Computed values

| crystal | case | functional | remark | average cation charge from Bader analysis in cation layer 1 [e] | average cation charge from Bader analysis in cation layer 2 [e] | average cation charge from Bader analysis in cation layer 3 [e] | average cation charge from Bader analysis in cation layer 4 [e] | average cation charge from Bader analysis in cation layer 5 [e] | average cation charge from Bader analysis in cation layer 6 [e] |
|---|---|---|---|---|---|---|---|---|---|
| short-circuited Mo(110)/wurtzite Al0.67Sc0.33N(0001)/Mo(110) capacitor | 8 cation planes thick, ordered alloy with zigzag chains of the rarer cation, bcc Mo strained to fit the film, abrupt single-domain model, with Pt in place of the metal of the electrode's first plane at its top interface, polarized toward the top interface, planes counted from the interface that the polarization points away from | r2SCAN+rVV10 | not checked against measurements; an electrode reconstructed | 2.18 | 2.23 | 2.23 | 2.22 | 2.22 | 2.22 |
| orthorhombic (Pca2_1) Hf0.5Zr0.5O2(001) ferroelectric capacitor with W(110) electrodes at zero bias | 8 cation planes thick, ordered alloy, bcc W strained to fit the film, single domain, polarization counted from cubic fluorite, with Ga in place of all the outermost cations and 1/2 O removed for each outermost cation at its top interface, polarized toward the top interface, planes counted from the interface that the polarization points away from | r2SCAN+rVV10 | not checked against measurements; an interface reacted | 2.45 | 2.67 | 2.67 | 2.68 | 2.67 | 2.67 |